DFT results

triclinic ordered Mo₀.₇₅W₀.₂₅Se₃ [P1̄, #2]
functional: r2SCAN
density ρ: 6.449 g/cm^3
average nearest-neighbour interatomic distance: 2.483 Å
lattice parameter a: 6.324 Å
unit-cell parameter b: 6.409 Å
cell parameter along the c axis: 9.039 Å
average distance from the Se site to the atoms in its nearest-neighbour shell: 2.493 Å